## GaIrO4 (I41md)
r²SCAN results
enthalpy of formation: -1.35 eV per atom

## CuGaTe0.208Se1.792 (I-42d), random alloy
r2SCAN+rVV10 results
enthalpy of formation: -0.53 eV per atom

## BiSb3Te6 (No. 8)
r2SCAN+rVV10 results
enthalpy of formation: -0.17 eV per atom

## Ga0.75Al1.25O3 (C2/m), random alloy
r²SCAN results
enthalpy of formation: -2.83 eV per atom

## Ta0.222Nb0.778Si2 (No. 180), configurationally random alloy
r²SCAN results
enthalpy of formation: -0.52 eV per atom

## Cu2Si0.25Ge0.75Se3 (Cc), random alloy
r²SCAN results
enthalpy of formation: -0.31 eV per atom

## Pd0.5Ir0.5Si (Pnma), random alloy
r²SCAN results
enthalpy of formation: -0.67 eV per atom

## C4H2N5NaO (P21/c)
r2SCAN+rVV10 results
enthalpy of formation: -0.13 eV per atom

## trirutile NiSb2O6
r2SCAN+U results
enthalpy of formation: -1.62 eV per atom

## Ni0.375Mg0.625TiO3 (R-3), random alloy
r2SCAN+U results
enthalpy of formation: -2.96 eV per atom

## VO2(M1)
r2SCAN+U results
enthalpy of formation: -2.46 eV per atom
measured: formation enthalpy = -172 kcal/mol (298 K)

## monoclinic BaIrO3 (C2/m)
r²SCAN results
enthalpy of formation: -1.81 eV per atom

## Ir1.476Rh0.524P (No. 225), configurationally random alloy
r²SCAN results
enthalpy of formation: -0.57 eV per atom

## Ti2.25V0.75B4 (No. 71), configurationally random alloy
r²SCAN results
enthalpy of formation: -0.97 eV per atom

## cubic Y2O3 (No. 206)
r²SCAN results
enthalpy of formation: -3.87 eV per atom
measured: formation enthalpy = -1905 kJ/mol (cubic, 298 K)

## Ba4S3 (R-3m)
r2SCAN+rVV10 results
enthalpy of formation: -2.06 eV per atom

## Pt0.25Pd0.75Ge (No. 62), configurationally random alloy
r²SCAN results
enthalpy of formation: -0.44 eV per atom

## ZnSiAsP (No. 122), configurationally random alloy
r²SCAN results
enthalpy of formation: -0.33 eV per atom

## Ge0.733Hg0.267Te (R3m), random alloy
r2SCAN+rVV10 results
enthalpy of formation: -0.04 eV per atom

## V8C7 (No. 212)
r²SCAN results
enthalpy of formation: -0.64 eV per atom

## TiCl2F (No. 71)
r2SCAN+U+rVV10 results
enthalpy of formation: -2.53 eV per atom

## ordered Sn0.125Ge0.875Te (No. 160)
r2SCAN+rVV10 results
enthalpy of formation: -0.07 eV per atom

## Ag1.8Cu0.2ZnSnS4 (No. 121), configurationally random alloy
r²SCAN results
enthalpy of formation: -0.48 eV per atom

## YPd0.476Ni0.524Al (No. 189), configurationally random alloy
r²SCAN results
enthalpy of formation: -0.74 eV per atom